First-principles data

r2SCAN run on L12 HfAl3 [Pm-3m] finished: resistivity at 300 K = 8.2 μΩ cm [experimental value: HfAl3 (I4/mmm): resistivity = 16.8 μΩ cm (293 K)]
PBEsol+SOC run on cubic OTa [Pm-3m] finished: resistivity at 300 K = 19.0 μΩ cm
r2SCAN run on tetragonal Ag2Y [I4/mmm] finished: resistivity at 300 K = 11.0 μΩ cm
r2SCAN run on orthorhombic Mo5Nb [Cmmm] finished: resistivity at 300 K = 5.7 μΩ cm
r2SCAN run on Hf2Ag [I4/mmm] finished: resistivity at 300 K = 18.0 μΩ cm
r2SCAN run on Heusler LiNi2Sn finished: resistivity at 300 K = 9.3 μΩ cm
r2SCAN run on hexagonal GaHf2N [P63/mmc] finished: resistivity at 300 K = 22.0 μΩ cm
PBEsol run on D023 MnPd3 [I4/mmm] finished: resistivity at 300 K = 17.0 μΩ cm